Calculated properties

crystal	system	theory	result
gaseous Si(CF3)Cl	name: chloro(trifluoromethyl)silicon	ωB97X-D3(BJ)	Si-C distance 1.983 Å; Si-Cl distance 2.053 Å; C-Si-Cl angle 96 degrees
prereaction complex for the insertion SiH(CH$_{3}$)$_{3}$(g) + SiH$_{2}$(g) → CH$_{3}$SiH$_{2}$SiH(CH$_{3}$)CH$_{3}$(g)	multiplicity: singlet	ωB97X-D3(BJ)	Si-C distance (bond that the reaction breaks) 1.86 Å; Si-C Mayer bond order (bond that the reaction breaks) 1.16; Si-Si distance (bond that the reaction forms) 2.80 Å; Si-Si Mayer bond order (bond that the reaction forms) 0.38; Si-C distance (bond that the reaction forms) 3.57 Å; Si-C Mayer bond order (bond that the reaction forms) 0.00
gaseous SiMe(OSiH3)	name: methyl(siloxo)silicon	ωB97X-D3(BJ)	Si-C distance (center to ligand) 1.889 Å; Si-O distance (center to ligand) 1.658 Å; C-Si-O angle (at the central atom) 98 degrees
the first transition state in the aqueous cleavage of the Si-C bond of Si(OH)2-CH2 in the ring Si(OH)2CH2(SiH2CH2)2 (a cluster model of SiC or SiCO) by F⁻	3 further explicit waters, etchant at 1 mol/L, associative path; at this point: Si-F forms	B3LYP-D4/C-PCM	Si-C distance (bond to the leaving group) 1.867 Å; magnitude of the imaginary frequency 126 cm-1; Si-F distance (forming bond) 2.282 Å; angle between the forming bond and the bond to the leaving group 81 degrees
the transition state of the gas-phase ligand exchange SiH(CH3)3 + AlH3 → SiH2(CH3)2 + AlH2(CH3)	singlet path	ωB97X-D3(BJ)	Si-C distance (breaking bond) 2.35 Å; Si-C Mayer bond order (breaking bond) 0.47; Al-H distance (breaking bond) 1.65 Å; Al-H Mayer bond order (breaking bond) 0.48; Si-H distance (forming bond) 1.70 Å; Si-H Mayer bond order (forming bond) 0.40
the intermediate in the aqueous cleavage of the Si-C bond of Si(OH)3-CH2OH (a cluster model of a low-k film, as made or after a plasma) by F⁻	3 further explicit waters, etchant at 1 mol/L, associative path; at this point: adduct	B3LYP-D4/C-PCM	Si-C distance (bond to the leaving group) 1.905 Å; Si-F distance (new bond) 1.776 Å; angle between the new bond and the bond to the leaving group 88 degrees
gaseous SiMe2(NMe2)2	-	PBE0-D3(BJ)	Si-C distance (centre to ligand) 1.873 Å; Si-N distance (centre to ligand) 1.725 Å; intrinsic atomic orbital charge on the central Si 1.36 e; Bader charge on the central Si 3.01 e
second transition state in the aqueous cleavage of the Si-C bond of Si(CH2SiH3)2(OH)-CH2SiH3 (a cluster model of SiC or SiCO) by HF2⁻	3 further explicit waters, etchant at 1 mol/L, associative path; at this point: Si-C breaks and H transfer	B3LYP-D4/C-PCM	Si-C distance (bond to the leaving group) 2.700 Å; magnitude of the imaginary frequency 290 cm-1
gaseous SiEt2	-	PBE0-D3(BJ)	Si-C distance (centre to ligand) 1.899 Å; intrinsic atomic orbital charge on the central Si 0.56 e; Bader charge on the central Si 1.41 e
second transition state in the aqueous cleavage of the Si-C bond of Si(OH)3-CH2SiH3 (a cluster model of SiC or SiCO) by HF2⁻	2 further explicit waters, etchant at 1 mol/L, associative path; at this point: Si-C breaks and H transfer	B3LYP-D4/C-PCM	Si-C distance (bond to the leaving group) 2.866 Å; magnitude of the imaginary frequency 295 cm-1
transition state in the aqueous cleavage of the Si-C bond of Si(CH3)2(OH)-CH3 (a cluster model of a low-k organosilicate) by F⁻	3 further explicit waters, etchant at 1 mol/L, direct path with no adduct; at this point: Si-F forms, Si-C breaks and H transfer	B3LYP-D4/C-PCM	Si-C distance (bond to the leaving group) 2.529 Å; magnitude of the imaginary frequency 975 cm-1; Si-F distance (forming bond) 1.726 Å; angle between the forming bond and the bond to the leaving group 169 degrees
gaseous SiMe2(NMe2)2⁺	doublet, cation of: bis(dimethylamino)dimethylsilane	ωB97X-D3(BJ)	Si-C distance (center to ligand) 1.842 Å; Si-N distance (center to ligand) 1.764 Å; C-Si-C angle 113 degrees; C-Si-N angle 112 degrees; N-Si-N angle 94 degrees